Formula  Case  Functional  Closest niobium–antimony distance, charge state +1 [Å]  Displacement of Nb from the lattice site in charge state +1 [Å]  Closest niobium–antimony distance, charge state 0 [Å]  Displacement of Nb from the lattice site in charge state 0 [Å]  Closest niobium–aluminum distance, charge state -1 [Å]  Displacement of Nb from the lattice site in charge state -1 [Å]
cubic AlSb  Nb_Al  HSE06  2.72  0.13  2.73  0.09  2.85  2.49